When the Zn<sub>Ga</sub>–Li<sub>Ga</sub> complex in GaN (gallium nitride) (charge -1, spin 1, about Cs symmetry, nucleus: Ga with 4 N at 1.90 to 1.95 Å, 1.95 Å from the atom with the most spin, mean of 2 alike) is calculated with HSE06, the ⁶⁹Ga quadrupole coupling constant is 18.1 MHz, the quadrupole asymmetry parameter is 0.65, the local spin population from Voronoi analysis is -0.006 electrons, the PAW-sphere s spin population of the atom is -0.006 electrons, the PAW-sphere p spin population of the atom is -0.011 electrons and the integrated d spin density inside the atomic PAW sphere is 0.009 electrons.